Simulation summary

formula, space group, case, theory, result
FeCuNi5, Imm2, -, r2SCAN meta-GGA, density of states within about 0.2 eV of the Fermi energy 0.946 states/eV per atom; spin polarization near the Fermi level -66.82 %; maximum atom-resolved spin moment 2.965 μ_B
TaWGe, P-62m, -, DFT-LDA, density of states within about 0.2 eV of the Fermi energy 0.345 states/eV per atom
Ag2S3, R-3m, -, DFT-LDA, density of states within about 0.2 eV of the Fermi energy 0.466 states/eV per atom
ε-iron, -, uniaxial strain ε = +2% along [1-100], HSEsol, "density of states within about 0.2 eV of the Fermi energy 0.798 states/eV per atom; ⟨v_F⟩ 5.272 10⁵ m/s; ΔE vs. the undeformed cell 7.241 meV per atom; σ (uniaxial, tension positive) 11.77 GPa"
PtCu6In, P-6m2, pressurized to 2.5 GPa, DFT (PBEsol), density of states within about 0.2 eV of the Fermi energy 0.338 states/eV per atom
Ti2Ir2In, P4/mbm, -, DFT-LDA, density of states within about 0.2 eV of the Fermi energy 0.690 states/eV per atom
SrLaRu2Ge2, P4mm, -, r2SCAN meta-GGA, density of states within about 0.2 eV of the Fermi energy 0.693 states/eV per atom
Nb3B4, Immm, -, v2-sregTM, density of states within about 0.2 eV of the Fermi energy 0.294 states/eV per atom